DFT-r2SCAN run on Pd5Zn2As (No. 55) finished: interband imaginary permittivity ε″ at 0.5 eV = 57, interband imaginary permittivity ε″ at 0.75 eV = 73, interband imaginary permittivity ε″ at 1 eV = 45, interband imaginary permittivity ε″ at 1.25 eV = 28, interband imaginary permittivity ε″ at 1.5 eV = 30, interband imaginary permittivity ε″ at 2 eV = 21
DFT-r2SCAN run on Ag3ZnGa6 (P-3m1) finished: interband imaginary permittivity ε″ at 0.5 eV = 156, interband imaginary permittivity ε″ at 0.75 eV = 89, interband imaginary permittivity ε″ at 1 eV = 75, interband imaginary permittivity ε″ at 1.25 eV = 55, interband imaginary permittivity ε″ at 1.5 eV = 34, interband imaginary permittivity ε″ at 2 eV = 23
DFT-r2SCAN run on Rh3In4 (No. 166) finished: interband imaginary permittivity ε″ at 3 eV = 7.5, interband imaginary permittivity ε″ at 5 eV = 7.8
r2SCAN+rVV10 run on ordered Hf2Te2.5S0.5 (No. 12) finished: interband imaginary permittivity ε″ at 3 eV = 8.6, interband imaginary permittivity ε″ at 5 eV = 9.4